When intermetallic Ir₃Pt (#166) is calculated with MACE-MPA-0 (machine-learned potential), the E_f is 0.02 eV per atom.
When Cd₅ZnS₃Se₃ (#146) is calculated with r2SCAN meta-GGA, the E_f is -0.79 eV per atom.
When intermetallic Ag₂CuAl (#99) is calculated with r2SCAN meta-GGA, the E_f is -0.06 eV per atom.
We ran DFT-LDA on the barium scandium gold telluride BaScAuTe₃ (#11) (remark: doubtful: it includes the strain energy of another functional's geometry) and found that its E_f is -1.16 eV per atom.
When intermetallic Mn₂Fe₃ (#69) is calculated with GGA-PBEsol, the E_f is 0.05 eV per atom.
When Ti₃S₂Se₄ (#156) is calculated with r2SCAN+rVV10, the E_f is -1.41 eV per atom.
We ran r2SCAN meta-GGA on Na₂ZnGeTe₄ (#82) and found that its E_f is -0.60 eV per atom.
When Ba₂LaO₃F (#129) is calculated with HSE06 hybrid DFT, the E_f is -3.13 eV per atom.
We ran HSE06 hybrid DFT on Fe₆BGe₂ (#189) and found that its E_f is -0.03 eV per atom.
When YNb2B6 (P6/mmm) is calculated with r2SCAN meta-GGA, the E_f is -0.74 eV per atom.
We ran GGA-PBEsol on Be₂SnSiP₄ (#82) and found that its E_f is -0.30 eV per atom.
When the hafnium zirconium nitride HfZrN (#65) is calculated with HSE06 hybrid DFT, the E_f is -1.31 eV per atom.
When the thallium cadmium bismuth chloride TlCdBiCl₆ (#149) is calculated with MACE-MPA-0 (machine-learned potential), the E_f is -1.20 eV per atom.
When the tin germanide SnGe₇ (#121) is calculated with PET-OMat-S (machine-learned potential), the E_f is 0.02 eV per atom.
When Li₂AcBSeS₃ (#8) is calculated with r2SCAN meta-GGA, the E_f is -1.50 eV per atom.
We ran MACE-MPA-0 (machine-learned potential) on intermetallic LaCu₂Ga (#166) and found that its E_f is -0.34 eV per atom.
When Ga₂BAlN₃As (#6) is calculated with DFT-LDA, the E_f is -0.77 eV per atom.
When RbPCl₃F (#1) is calculated with GGA-PBEsol, the E_f is -1.49 eV per atom.
We ran GGA-PBEsol on the niobium aluminum arsenide Nb₃Al₅As (#5) and found that its E_f is -0.33 eV per atom.
We ran GGA-PBEsol on the magnesium yttrium carbide MgY₃C (#221) and found that its E_f is -0.23 eV per atom.
We ran r2SCAN+SOC on intermetallic Mg₃CdZr₄Zn₄ (#107) and found that its E_f is -0.15 eV per atom.
We ran r2SCAN+SOC on the scandium titanium aluminum carbide Sc₂TiAlC (#123) and found that its E_f is -0.69 eV per atom.
When the calcium magnesium arsenide CaMg₅As₄ (#164) is calculated with GGA-PBEsol, the E_f is -0.77 eV per atom.
We ran DFT-LDA on the cesium aluminum sulfide CsAlS₂ (#15) (remark: doubtful: it includes the strain energy of another functional's geometry) and found that its E_f is -1.43 eV per atom.